Simulation summary

alpha-GaPO$_{4}$, (0001) in-plane biaxial strain of +1.2% by DFT-LDA => lattice constant a 4.889 Å, lattice constant c 10.90 Å, density 3.635 g/cm³, mean distance to the nearest neighbour 1.580 Å, shortest distance from Ga to its first shell of neighbours 1.806 Å, longest distance from Ga to its first shell of neighbours 1.818 Å; vs measured: unstrained GaPO4 (trigonal (quartz form), P3121): density = 3.54 g/cm³ (X-ray density); unstrained GaPO4 (α-quartz structure, P3121): a = 4.874, c = 11.033 Å (173 K, diffraction)
In$_{2}$GaSb$_{3}$ in #156, (0001) in-plane biaxial strain of +1% by DFT (PBEsol) => strain normal to the (0001) plane -0.614 %
Mn$_{6}$Ga$_{2}$CN in #123 by PET-OMat-S (machine-learned potential) => elastic constant C44 62.22 GPa, Poisson's ratio (Hill average) 0.290, longitudinal speed of sound in a polycrystal 5.848 km/s, transverse speed of sound in a polycrystal 3.180 km/s, elastic Debye temperature 476.9 K
Sr2PtTeO6 in C2/m by GW (G₀W₀@PBE) => calculated band gap 4.14 eV